First-principles data

## ordered Ba0.5Ca0.5Si2 in C222_1
DFT (LDA) results
remark: doubtful: it includes the strain energy of another functional's geometry
BaSi2–CaSi2 mixing energy (P4332 endmembers as reference): 8.449 meV/atom

## Ba3CaSi8 in R32
DFT (LDA) results
remark: doubtful: it includes the strain energy of another functional's geometry
BaSi2–CaSi2 mixing energy (P4332 endmembers as reference): 3.629 meV/atom